{"compound": "B4C", "space_group": "Cm", "system": "interstitial Co", "method": "HSE06", "d_min(Co–B), q = +2 [Å]": 2.01, "d_min(Co–B), q = +1 [Å]": 2.02, "d_min(Co–B), q = 0 [Å]": 1.92, "d_min(Co–B), q = -1 [Å]": 1.90}
{"compound": "zinc blende BAs", "system": "Co at an interstitial site", "method": "DD-RSH-CAM", "remark": "this charge state isn't settled", "d_min(Co–B), q = +1 [Å]": 2.12}